Simulation summary

| compound | symmetry | method | result |
|---|---|---|---|
| AgSiBO4 | I-4 | DFT-r2SCAN | electrons per atom (filled shells, O 2p) 5.1; band centre from the valence band top (filled shells, O 2p) -4.34 eV |
| CaMg(TeO3)2 | C2/c | DFT-r2SCAN | shear modulus 18.7 GPa; Young's modulus 48.4 GPa; Poisson ratio 0.29; density 4.17 g/cm³; hydrostatic bulk modulus 38.5 GPa; universal anisotropy index 2.2 |
| Mo2Ru5GaB2 | P4/mbm | DFT-r2SCAN | states at the Fermi level 0.30 per eV per atom |
| Ca2Ir5B4 | Fmmm | DFT-r2SCAN | mean interband ε2 from 800 to 2500 nm 17 |
| Ag5ZnGa | P4/mmm | DFT-r2SCAN | reflectance (450 nm) 81 %; reflectance (550 nm) 89 %; reflectance (633 nm) 89 %; reflectance (650 nm) 89 % |
| BiSc6O12 | R-3 | DFT-r2SCAN | plasma frequency 0.91 eV; rms Fermi velocity 1.00 ×10⁵ m/s; resistivity times mean free path 66.2 ×10⁻¹⁶ Ω m²; lowest plasma frequency 0.77 eV; highest plasma frequency 0.97 eV; resistivity times mean free path along best axis 58.2 ×10⁻¹⁶ Ω m² |
| La2IrAg | Pnma | DFT-r2SCAN | mean interband ε2 from 800 to 2500 nm 32 |
| TaV | P63/mmc | DFT-r2SCAN | states at the Fermi level 0.64 per eV per atom |